K2ZrF6 (potassium zirconium fluoride) (C2/c), (110) facet, d_slab = 11.3 Å | HSE06 | electron affinity: 0.60 eV
Hf5S7Se3 (Cm), 2D sheet, 2L | HSE06+D3(BJ) | electron affinity: 4.89 eV
(100) ZrSnO4 surface (I-4m2), d_slab = 5.9 Å | LDA | electron affinity: 4.13 eV
CuBiO3, (001) film, about 13 Å thick (on the ordered crystal's own axes) | PBEsol+D3(BJ) | electron affinity: 4.95 eV
K2Pt (Fm-3m), (110) surface, 10.6 Å film | r2SCAN | electron affinity: 1.74 eV
MgVI4 (P2/m), 2D sheet, 1L | LDA | electron affinity: 3.91 eV
(100) Ga5P4As surface (I-4m2), d_slab = 3.9 Å | PBEsol | electron affinity: 3.75 eV
RbMgAgTe2, (100)-oriented slab, ~9 Å thick | PBEsol+D3 | electron affinity: 2.91 eV
TlCu3Se2, (100)-oriented slab, ~14 Å thick | HSE06 | electron affinity: 3.60 eV
marrite (AgPbAsS3), (001) facet, d_slab = 10.8 Å | HSE12 | electron affinity: 3.41 eV
(110) Ca2Ti3O8 surface (C2/m), d_slab = 15.7 Å | HISS | electron affinity: 2.47 eV
(11-20) CsY2TlSe4 surface (P-6m2), d_slab = 10.3 Å | HSEsol | electron affinity: 2.11 eV
(110) elpasolite Rb2NaNiF6 surface, d_slab = 11.8 Å | r2SCAN | electron affinity: 6.16 eV
TiSn3S3Se5 (Pm), 2D sheet, 2L | r²SCAN+D3(BJ) (remark: doubtful) | electron affinity: 5.93 eV
KGeVCl6 (P312), (11-20) surface, 6.5 Å film | HSE06 | electron affinity: 4.01 eV
V2O5 (vanadia) (P21/c), 2D sheet, 1L | r²SCAN+rVV10 | electron affinity: 6.45 eV [experimental value: V2O5 (Pmmn): electron affinity 6.46 eV]